Relaxed structures from a DFT study of these cases:
- interstitial Cl in Ti5Si3 (P63/mcm)
- off-center Cl on Ti's site in Ti5Si3 (P63/mcm)
- interstitial Cl next to a vacancy of Ti in Ti5Si3 (P63/mcm)
- Cl on Si's site in Ti5Si3 (P63/mcm)
- Cl on Si's site near Si on Ti's site in Ti5Si3 (P63/mcm)

They can include metastable forms and reference structures, such as a clean host or a free molecule. Learned potentials proposed many of the starting structures, and made any amorphous part.

A periodic cell (ClSi72Ti119), relaxed in r2SCAN:
192
Lattice="14.8872 0 0 -7.4436 12.8927 0 0 0 15.3462" pbc="T T T"
Ti 11.142 2.139 0
Ti 7.451 4.301 0
Ti -3.717 10.746 0
Ti 3.718 10.745 -0.001
Ti 0.077 4.276 0.135
Si 13.393 2.515 1.244
Cl 2.457 4.057 1.229
Si -0.8 6.482 1.234
Si 2.934 0.008 1.284
Ti 5.588 0.002 1.27
Ti 13.024 0.003 1.286
Ti 0.893 1.534 1.276
Ti 8.366 1.613 1.274
Si 5.977 2.529 1.285
Si 9.703 3.918 1.288
Ti 4.742 4.848 1.26
Ti 12.079 4.848 1.303
Ti 9.316 6.448 1.279
Ti 1.862 6.486 1.284
Si 6.668 6.464 1.277
Ti -2.795 8.056 1.27
Ti 4.656 8.059 1.277
Si -5.179 8.974 1.272
Si 2.263 8.982 1.289
Si -1.459 10.366 1.293
Si 5.987 10.371 1.275
Ti -6.507 11.29 1.275
Ti 0.929 11.279 1.273
Si 2.911 12.891 1.293
Ti 3.673 2.191 2.55
Ti 11.172 2.157 2.561
Ti 7.445 4.306 2.555
Si -0.348 4.396 2.573
Ti 0.001 8.562 2.554
Ti 7.446 8.605 2.559
Ti -3.729 10.743 2.555
Ti 3.725 10.739 2.559
Ti 1.853 0.004 3.823
Si 4.516 0.009 3.805
Ti 6.505 1.613 3.834
Ti 13.926 1.615 3.833
Si 8.893 2.521 3.827
Si 5.185 3.921 3.812
Ti 10.213 4.841 3.841
Ti -1.875 6.449 3.821
Ti 5.582 6.445 3.825
Si 0.804 6.455 3.829
Si 8.242 6.453 3.836
Ti 2.792 8.05 3.829
Ti -4.653 8.061 3.835
Si -2.262 8.975 3.823
Si 5.179 8.971 3.84
Si -5.987 10.371 3.843
Si 1.454 10.36 3.824
Ti -0.936 11.286 3.839
Ti 6.511 11.287 3.836
Ti 1.854 12.887 3.846
Si 4.516 12.889 3.831
Si 1.451 2.505 3.909
Si 12.547 3.9 3.901
Ti 2.813 4.834 3.917
Ti -0.006 4.303 5.027
Ti 3.738 2.148 5.104
Ti 11.135 2.126 5.127
Ti 7.439 4.293 5.114
Ti -0.004 8.596 5.114
Ti 7.441 8.598 5.118
Ti -3.717 10.749 5.11
Ti 3.715 10.743 5.117
Si 2.915 -0.001 6.393
Ti 5.582 -0.001 6.386
Ti 13.022 0.006 6.387
Ti 0.923 1.609 6.392
Ti 8.37 1.607 6.395
Si -1.465 2.538 6.374
Si 5.984 2.525 6.4
Si 2.246 3.909 6.39
Si 9.7 3.921 6.406
Ti 4.639 4.831 6.378
Ti 12.092 4.836 6.386
Si -0.806 6.437 6.377
Ti 1.85 6.434 6.368
Si 6.634 6.444 6.389
Ti 9.298 6.447 6.393
Ti -2.791 8.054 6.385
Ti 4.652 8.058 6.394
Si -5.18 8.974 6.39
Si 2.263 8.964 6.396
Si -1.46 10.365 6.394
Si 5.982 10.369 6.393
Ti 0.929 11.273 6.396
Ti 8.373 11.28 6.394
Si 2.911 12.885 6.409
Ti 3.715 2.148 7.671
Ti 11.168 2.15 7.677
Ti -0.006 4.293 7.652
Ti 7.441 4.297 7.675
Ti -0.003 8.585 7.67
Ti 7.442 8.595 7.672
Ti -3.723 10.745 7.67
Ti 3.719 10.737 7.675
Ti -0.934 1.615 8.948
Si 1.451 2.529 8.946
Si 5.179 3.918 8.948
Ti 2.788 4.831 8.949
Si 0.801 6.436 8.944
Ti 5.583 6.444 8.949
Ti 10.232 8.06 8.949
Si -2.265 8.969 8.948
Ti 1.857 0.002 8.952
Si 4.525 0 8.951
Ti 6.513 1.611 8.951
Si 8.904 2.525 8.953
Si -2.261 3.922 8.951
Ti 10.235 4.836 8.958
Ti -1.859 6.443 8.953
Si 8.248 6.446 8.953
Ti 2.79 8.05 8.952
Si 5.178 8.969 8.954
Si -5.985 10.368 8.951
Si 1.456 10.359 8.955
Ti -0.933 11.277 8.95
Ti 6.512 11.279 8.951
Ti 1.86 12.888 8.958
Si 4.525 12.891 8.952
Ti 3.718 2.149 10.228
Ti 11.171 2.151 10.237
Ti -0.005 4.297 10.234
Ti 7.446 4.297 10.23
Ti -0.002 8.584 10.232
Ti 7.444 8.596 10.23
Ti -3.72 10.743 10.23
Ti 3.721 10.742 10.232
Si 2.92 0 11.509
Ti 5.584 -0.001 11.512
Si 10.365 0.003 11.516
Ti 13.029 0.002 11.511
Ti 0.931 1.609 11.503
Ti 8.377 1.614 11.511
Si -1.45 2.529 11.522
Si 5.986 2.527 11.506
Si 2.252 3.914 11.504
Si 9.711 3.922 11.517
Ti -2.784 4.83 11.531
Ti 4.644 4.834 11.512
Si -0.806 6.438 11.524
Ti 1.854 6.439 11.526
Si 6.638 6.445 11.506
Ti 9.304 6.447 11.509
Ti -2.791 8.054 11.507
Ti 4.654 8.058 11.511
Si -5.178 8.973 11.509
Si 2.263 8.968 11.511
Si -1.456 10.362 11.512
Si 5.986 10.368 11.509
Ti -6.51 11.279 11.51
Ti 0.934 11.279 11.51
Ti 3.727 2.154 12.795
Ti 11.18 2.159 12.797
Ti 0 4.306 12.836
Ti 7.447 4.3 12.787
Ti 0.004 8.584 12.792
Ti 7.444 8.594 12.787
Ti -3.719 10.747 12.789
Ti 3.724 10.742 12.788
Si 1.443 2.499 14.007
Ti 2.801 4.826 13.987
Si 4.528 0.004 14.074
Ti 9.302 0.002 14.069
Ti 6.514 1.612 14.068
Ti 13.95 1.61 14.09
Si 8.903 2.529 14.059
Si -2.236 3.917 14.134
Si 5.195 3.922 14.064
Ti 10.25 4.835 14.079
Ti -1.85 6.443 14.092
Si 0.806 6.437 14.111
Ti 5.594 6.448 14.074
Si 8.257 6.447 14.07
Ti -4.651 8.062 14.065
Ti 2.788 8.058 14.08
Si -2.263 8.973 14.058
Si 5.179 8.971 14.07
Si -5.983 10.367 14.064
Si 1.46 10.37 14.06
Ti -0.929 11.284 14.069
Ti 6.514 11.282 14.068
Ti -5.572 12.888 14.08
Si 4.525 12.889 14.062
Ti 3.713 2.168 15.335
Ti 0.006 8.619 15.341
Ti 7.447 8.601 15.341
